Simulation summary

- tetragonal CuAgHgSiS4 (#82): GGA-PBEsol E_form -0.39 eV atom⁻¹
- Sr2TeH2 (I4/mmm): r²SCAN E_form -1.21 eV atom⁻¹
- orthorhombic Nb6Mo5Ru (#71): rev-vdW-DF2 (remark: doubtful: it includes the strain energy of another functional's geometry) E_form -0.18 eV atom⁻¹
- tetragonal Co2AlSi (#123): SCAN+rVV10 (remark: doubtful: it includes the strain energy of another functional's geometry) E_form -0.60 eV atom⁻¹
- orthorhombic RuNi4 (#71): r²SCAN E_form 0.12 eV atom⁻¹
- monoclinic V2MnBr6 (#12), 2D form, 1-layer: DFT-LDA (remark: not the ground state; doubtful: it includes the strain energy of another functional's geometry) E_form -0.97 eV atom⁻¹
- Zr2Nb2C3 (R-3m): GGA-PBEsol E_form -0.68 eV atom⁻¹
- trigonal Zr5Te6 (#164): r²SCAN E_form -1.04 eV atom⁻¹
- trigonal RhGe4 (#152): optPBE-vdW (remark: doubtful: it includes the strain energy of another functional's geometry) E_form -0.13 eV atom⁻¹
- tetragonal HfTa3Mn2Au18 (#107): PET-OMat-S (machine-learned potential) E_form 0.06 eV atom⁻¹
- monoclinic Cu4Hg2PbGeS6Se2 (#8): N12 (remark: doubtful: it includes the strain energy of another functional's geometry) E_form -0.18 eV atom⁻¹
- rhombohedral SrNi4O8 (#166): GGA-PBEsol E_form -1.20 eV atom⁻¹
- monoclinic Ge5Si (#11): r2SCAN+SOC E_form 0.01 eV atom⁻¹
- monoclinic La6PSb5 (#12): TM (remark: doubtful: it includes the strain energy of another functional's geometry) E_form -1.33 eV atom⁻¹
- tetragonal Ta2Ir2Au (#127): r²SCAN E_form -0.46 eV atom⁻¹
- tetragonal HfPt2Cu (#139): PET-MAD-S 1.6 (machine-learned potential) E_form -0.93 eV atom⁻¹
- Ag8CuSn2 (C2/m): r²SCAN E_form 0.05 eV atom⁻¹
- tetragonal La2Rh2Bi (#127): GGA-PBEsol E_form -0.74 eV atom⁻¹
- monoclinic Bi3Te2Se2 (#12): r²SCAN E_form -0.27 eV atom⁻¹
- tetragonal Zr2Ni2Ag (#127): optPBE-vdW E_form -0.40 eV atom⁻¹
- BaNi2Ga2 (I4/mmm): r2SCAN+rVV10 E_form -0.23 eV atom⁻¹
- trigonal RbAg3Se2 (#164): MS2 (remark: doubtful: it includes the strain energy of another functional's geometry) E_form -0.37 eV atom⁻¹
- trigonal Ca2In2S5 (#164): rVV10 E_form -1.41 eV atom⁻¹
- orthorhombic Lu2ZrTiO7 (#74): revTPSS E_form -3.39 eV atom⁻¹